{"compound": "α-CaF₂", "system": "Ruᵢ", "method": "HSE06", "closest ruthenium–fluorine distance, charge state -2 [Å]": 2.14, "closest ruthenium–calcium distance, charge state -3 [Å]": 2.31}
{"compound": "alpha-AlF₃", "system": "Ru_Al", "method": "r²SCAN", "closest ruthenium–fluorine distance, charge state +2 [Å]": 1.87, "displacement of Ru from the lattice site in charge state +2 [Å]": 0.00, "closest ruthenium–fluorine distance, charge state +1 [Å]": 1.91, "displacement of Ru from the lattice site in charge state +1 [Å]": 0.00, "closest ruthenium–fluorine distance, charge state 0 [Å]": 1.98, "displacement of Ru from the lattice site in charge state 0 [Å]": 0.00}
{"compound": "rutile MgF₂", "system": "Ru_Mg", "method": "HSE06", "remark": "this charge state isn't settled", "closest ruthenium–fluorine distance, charge state +2 [Å]": 1.88, "displacement of Ru from the lattice site in charge state +2 [Å]": 0.00, "closest ruthenium–fluorine distance, charge state +1 [Å]": 1.97, "displacement of Ru from the lattice site in charge state +1 [Å]": 0.00, "closest ruthenium–fluorine distance, charge state 0 [Å]": 2.06, "displacement of Ru from the lattice site in charge state 0 [Å]": 0.01}